First-principles data

compound & case & theory & remark & result \\
\hline
EtCp adsorbed on Rh(111) & - & r²SCAN+rVV10//rev-vdW-DF2 & the same calculation in rev-vdW-DF2 missed its lab check; the slab's lower magnetic state isn't used & formation energy relative to CH$_{4}$(g) and H$_{2}$(g) 5.10 eV \\
fluorine interstitial defect in amorphous In-Ga-Zn oxide of metal composition In:Ga:Zn = 2:2:1 & fluoride when the charge is -1, F bridging Zn, In and In at 2.09, 2.27 and 2.32 Å respectively, Fermi level at the CB minimum, chemical potential set by ½F$_{2}$ & HSE06 (relaxed in HSE06) & a learned potential made the glass; not checked against measurements; one site in one model & formation energy in charge state -1 -3.36 eV \\
H2O/2OH defect from one additional water molecule in amorphous In-Ga-Zn-O (cation composition 4:2:3) & at a site beside a void where it rests at charge 0 as two hydroxyls, with O bonded to In at 2.19 Å, In at 2.19 Å, Ga at 2.29 Å, and O bonded to In at 2.13 Å, In at 2.16 Å, Fermi level at the conduction band minimum, against water vapour & DD-PBE0 & a learned potential made the glass; not checked against measurements, and a related check on crystals missed; without dispersion; one site in one model & formation energy in charge state 0 -0.49 eV \\
CH$_{3}$N(CH)CH$_{2}$* on Cu(111) & - & RPBE//rev-vdW-DF2 & the same calculation in rev-vdW-DF2 missed its lab check & formation energy relative to CH$_{4}$(g), NH$_{3}$(g) and H$_{2}$(g) 5.57 eV \\
O_i in amorphous InGaZnO$_{4}$ generated with a cooling rate of 270 K/ps & at a site where it rests at charge 0 as a peroxide ion, with O bonded to In at 2.16 Å, In at 2.19 Å, Zn at 2.37 Å, and O bonded to Zn at 1.96 Å, Zn at 2.06 Å, Fermi level at the conduction band minimum, against ½O2 & HSE06 & a learned potential made the glass; not checked against measurements, and a related check on crystals missed; one site in one model & formation energy in charge state 0 0.74 eV; formation energy in charge state -2 -1.04 eV \\
SiClCH3 adsorbed on Si-terminated Mo3Si(110) & - & RPBE//rev-vdW-DF2 & the same calculation in rev-vdW-DF2 missed its lab check & formation energy relative to CH$_{4}$(g), SiH$_{4}$(g), HCl(g) and H$_{2}$(g) -0.73 eV \\
Si-terminated HfSi(210) slab with CH$_{3}$CHC adsorbed (bulk axes b < c < a) & - & r²SCAN+rVV10//rev-vdW-DF2 & the same calculation in rev-vdW-DF2 missed its lab check & formation energy relative to CH$_{4}$(g) and H$_{2}$(g) 2.85 eV \\
additional O adatom on Ru(0001) already carrying 7.9 O atoms/nm² & slab area 1.02 × 10⁻¹⁴ cm² per cell & RPBE//rev-vdW-DF2 & the same calculation in rev-vdW-DF2 missed its lab check on clean surfaces & formation energy relative to H$_{2}$O(g) and H$_{2}$(g) 0.74 eV; adsorption energy relative to that on the clean surface (positive = destabilized) 0.92 eV \\
SiI2OCH3 adsorbed on Si-terminated TaSi2(10-12) & - & rev-vdW-DF2 & this method missed its lab check & ΔE$_{f}$ (references: CH$_{4}$(g), H$_{2}$O(g), SiH$_{4}$(g), HI(g), H$_{2}$(g)) -2.61 eV \\
H_i point defect near the interface of a-SiO$_{2}$ on a-InGaZnO$_{4}$ & depth of 6.0 Å in amorphous SiO$_{2}$ from interface 2, 1 O neighbor(s) in charge state +1, 1 Si neighbor(s) in charge state -1, E$_{F}$ = E$_{VBM}$ of a-InGaZnO$_{4}$, referenced to molecular H$_{2}$ & HSE06 & one site in one model; its depth differs with its charge; not checked against measurements & defect formation energy in charge state +1 -3.85 eV; defect formation energy in charge state -1 5.45 eV \\
CH$_{3}$C(O)CC(CH$_{3}$)O on Al-terminated RuAl(100) & - & RPBE//rev-vdW-DF2 & the same calculation in rev-vdW-DF2 missed its lab check & formation energy relative to CH$_{4}$(g), H$_{2}$O(g) and H$_{2}$(g) 4.67 eV \\
oxygen interstitial defect in amorphous In-Ga-Zn oxide of metal composition In:Ga:Zn = 1:1:2 & at a site where it rests at charge 0 as a peroxide ion, with O bonded to Ga at 1.90 Å, In at 2.47 Å, and O bonded to Ga at 1.89 Å, Zn at 2.03 Å, Fermi level at the conduction band minimum, against ½O2 & HISS & a learned potential made the glass; not checked against measurements, and a related check on crystals missed; one site in one model & formation energy in charge state 0 0.90 eV \\
CH$_{2}$C(CH$_{2}$)NCHCH(ads) on the mixed Ni–Si termination of NiSi(010) (unit cell edges b < a < c) & - & optB88-vdW//rev-vdW-DF2 & the same calculation in rev-vdW-DF2 missed its lab check & formation energy relative to CH$_{4}$(g), NH$_{3}$(g) and H$_{2}$(g) 4.08 eV \\
MeCp adsorbed on Pt(111) & - & optB88-vdW//rev-vdW-DF2 & the same calculation in rev-vdW-DF2 missed its lab check & formation energy relative to CH$_{4}$(g) and H$_{2}$(g) 4.47 eV \\
Ta(HN(CH3)2)(N(CH3)2)4(NH) adsorbed on N-terminated ε-TaN(10-11) & - & r²SCAN+rVV10//rev-vdW-DF2 & the same calculation in rev-vdW-DF2 missed its lab check & energy of formation from Ta(s), CH$_{4}$(g), NH$_{3}$(g) and H$_{2}$(g) 5.68 eV \\
N occupying the oxygen site in amorphous 1:2:1 In-Ga-Zn oxide & at an O site with original bond lengths of 1.85 and 1.86 Å (Ga–O) and 2.22 Å (In–O), E$_{F}$ at the CBM, relative to ½N$_{2}$ and ½O$_{2}$ & r2SCAN & a learned potential made the glass; not checked against measurements, and a related check on crystals missed; one site in one model; includes a lasting rearrangement of the glass & formation energy in charge state +1 5.54 eV; formation energy in charge state -1 4.11 eV \\
Mo(C2H5)Cp2Cl adsorbed on Mo(110) & - & r²SCAN+rVV10//rev-vdW-DF2 & the same calculation in rev-vdW-DF2 missed its lab check; some starts fell apart, so it may be short-lived & energy of formation from Mo(s), CH$_{4}$(g), HCl(g) and H$_{2}$(g) 8.43 eV \\
interstitial F in amorphous In-Zn oxide (In:Zn = 1:2) & at a site where it rests at charge -1 as a fluoride ion, with F bonded to Zn at 1.98 Å, Zn at 2.03 Å, In at 2.22 Å, Fermi level at the conduction band minimum, against ½F2 & r2SCAN & a learned potential made the glass; not checked against measurements; one site in one model & formation energy in charge state -1 -2.85 eV \\
CH$_{3}$N(CH$_{2}$)CH$_{2}$CN(CH$_{3}$)CH$_{3}$* on Co(0001) & - & r²SCAN+rVV10//rev-vdW-DF2 & the same calculation in rev-vdW-DF2 missed its lab check & formation energy relative to CH$_{4}$(g), NH$_{3}$(g) and H$_{2}$(g) 6.25 eV \\
Ni(CH2CHCH2)(CH2CHCH) adsorbed on Si-terminated NiSi2(111) & - & rev-vdW-DF2 & this method missed its lab check & formation energy w.r.t. Ni(s) + CH$_{4}$(g) + H$_{2}$(g) 4.86 eV \\
cyclo[CH$_{2}$CH$_{2}$CH$_{2}$CH$_{2}$CH]* on Ir(111) & - & rev-vdW-DF2 & this method missed its lab check & formation energy relative to CH$_{4}$(g) and H$_{2}$(g) 3.19 eV \\
CH2NCH2 adsorbed on Hf/N-terminated HfN(100) & - & rev-vdW-DF2 & this method missed its lab check; the program warned about an electronic state & formation energy relative to CH$_{4}$(g), NH$_{3}$(g) and H$_{2}$(g) 1.82 eV \\
Al(C2H5)2Cp adsorbed on Al-terminated θ-CuAl2(001) & - & optB88-vdW//rev-vdW-DF2 & the same calculation in rev-vdW-DF2 missed its lab check & formation energy (against Al(C2H5)2Cp(g)) -1.15 eV; formation energy w.r.t. Al(s) + CH$_{4}$(g) + H$_{2}$(g) 7.27 eV \\
SiN adsorbed on the Al/Ni-terminated NiAl(110) surface & - & RPBE//rev-vdW-DF2 & the same calculation in rev-vdW-DF2 missed its lab check & formation energy relative to NH$_{3}$(g), SiH$_{4}$(g) and H$_{2}$(g) 0.78 eV \\